{"compound": "ordered Hf1.5Zr0.5Mn", "space_group": "#123", "system": "neutral V_Zr center, supercell size: 24 atoms", "method": "GGA-PBEsol", "remark": "doubtful", "net spin magnetisation per cell [μB]": 0.400}
{"compound": "GaAl4P2As3", "space_group": "#160", "system": "neutral V_As center (site 3 of 3), supercell size: 70 atoms", "method": "DFT-LDA", "remark": "doubtful", "net spin magnetisation per cell [μB]": 0.479, "largest on-site spin moment [μB]": 0.036}
{"compound": "Mg2GeSiN4", "space_group": "#31", "system": "In_Si center, 1 of 4 replaced", "method": "r²SCAN", "net spin magnetisation per cell [μB]": 1, "largest on-site spin moment [μB]": 0.187}
{"compound": "GeS2", "space_group": "#137", "system": "Co_Ge center, 1 of 8 replaced", "method": "GGA-PBEsol", "remark": "doubtful: the moment doesn't fit the electron count, so bands are partly filled on this k-mesh", "net spin magnetisation per cell [μB]": 3.202, "largest on-site spin moment [μB]": 1.824}
{"compound": "LiBr", "space_group": "#216", "system": "Se_Br center, 1 of 27 replaced", "method": "r²SCAN", "net spin magnetisation per cell [μB]": 1, "largest on-site spin moment [μB]": 0.569}
{"compound": "BaLaAuTe3", "space_group": "#63", "system": "neutral La_Au center, supercell size: 36 atoms", "method": "r²SCAN", "remark": "doubtful: the moment doesn't fit the electron count, so bands are partly filled on this k-mesh", "net spin magnetisation per cell [μB]": 1.5, "largest on-site spin moment [μB]": 0.384}
{"compound": "elpasolite Cs2AgBiCl6", "system": "Pb_Ag center, 1 of 4 replaced", "method": "GGA-PBEsol", "remark": "doubtful", "net spin magnetisation per cell [μB]": 0.248, "largest on-site spin moment [μB]": 0.027}
{"compound": "KAgCdSe2", "space_group": "P-1", "system": "Bi substituting for Se, 1 in 12", "method": "GGA-PBEsol", "net spin magnetisation per cell [μB]": 1, "largest on-site spin moment [μB]": 0.219}
{"compound": "CaAlAsO", "space_group": "#186", "system": "neutral Al_i center, supercell size: 32 atoms", "method": "HSE", "remark": "doubtful", "net spin magnetisation per cell [μB]": 0.500, "largest on-site spin moment [μB]": 0.019}
{"compound": "CrFeSi", "space_group": "F-43m", "system": "Bi substituting for Si, 1 in 16", "method": "GGA-PBEsol", "remark": "doubtful: the moment doesn't fit the electron count, so bands are partly filled on this k-mesh", "net spin magnetisation per cell [μB]": 0.772, "largest on-site spin moment [μB]": 0.080}
{"compound": "Hf2Sn2S7Se", "space_group": "#6", "system": "neutral V_S center (site 7 of 7), supercell size: 24 atoms", "method": "GGA-PBEsol", "remark": "doubtful", "net spin magnetisation per cell [μB]": 0.222, "largest on-site spin moment [μB]": 0.074}
{"compound": "wolframite NiWO4", "system": "Al_W center, doped with 25% aluminum", "method": "r²SCAN-L", "remark": "not the ground state", "net spin magnetisation per cell [μB]": 5, "largest on-site spin moment [μB]": 1.489}
{"compound": "Rb5AgO2Te", "space_group": "#123", "system": "neutral Te_Ag center, supercell size: 36 atoms", "method": "r²SCAN", "net spin magnetisation per cell [μB]": 1, "largest on-site spin moment [μB]": 0.254}
{"compound": "2H-YCuO2", "space_group": "#194", "system": "Re_Y center, 1 of 8 replaced", "method": "WC", "net spin magnetisation per cell [μB]": 2, "largest on-site spin moment [μB]": 1.583}
{"compound": "CrOCl", "system": "N_O center in a sheet, doped with 25% nitrogen", "method": "LDA+U", "net spin magnetisation per cell [μB]": 11, "largest on-site spin moment [μB]": 2.811}
{"compound": "BaSrPBr", "space_group": "#160", "system": "neutral V_Sr center, supercell size: 28 atoms", "method": "AM05", "net spin magnetisation per cell [μB]": 2, "largest on-site spin moment [μB]": 0.209}
{"compound": "MnZn2WO6", "space_group": "#146", "system": "Ag_Mn center, 1 of 4 replaced", "method": "GGA-PBEsol", "remark": "not the ground state", "net spin magnetisation per cell [μB]": 14, "largest on-site spin moment [μB]": 3.796}
{"compound": "CdZn2Te3", "space_group": "P3m1", "system": "neutral Zn vacancy (site 4 of 4), 36-atom cell", "method": "GGA-PBEsol", "remark": "doubtful: the moment doesn't fit the electron count, so bands are partly filled on this k-mesh", "net spin magnetisation per cell [μB]": 0.584, "largest on-site spin moment [μB]": 0.060}
{"compound": "rutile SnO2", "space_group": "#136", "system": "P_O center, doped with 12.5% phosphorus", "method": "r²SCAN", "net spin magnetisation per cell [μB]": 1, "largest on-site spin moment [μB]": 0.560}
{"compound": "RbGaCr2O8", "space_group": "C2/m", "system": "Nb substituting for Cr, 1 in 6", "method": "GGA-PBEsol", "net spin magnetisation per cell [μB]": 1, "largest on-site spin moment [μB]": 0.206}
{"compound": "SrS2O6", "system": "Cl_S center in a sheet, doped with 25% chlorine", "method": "GGA-PBEsol", "net spin magnetisation per cell [μB]": 1, "largest on-site spin moment [μB]": 0.162}
{"compound": "orthorhombic BaSi2", "system": "Ti_Si center (site 2 of 3), 1 of 16 replaced", "method": "EV93", "net spin magnetisation per cell [μB]": 2.001, "largest on-site spin moment [μB]": 1.012}
{"compound": "InAlPSb", "space_group": "#25", "system": "neutral V_In center (site 1 of 3), supercell size: 24 atoms", "method": "vdW-DF-C09", "remark": "doubtful", "net spin magnetisation per cell [μB]": 0.008, "largest on-site spin moment [μB]": 0.003}
{"compound": "beta-InSe", "space_group": "P63/mmc", "system": "Te substituting for In, 1 in 16", "method": "rev-vdW-DF2", "net spin magnetisation per cell [μB]": 0.996, "largest on-site spin moment [μB]": 0.290}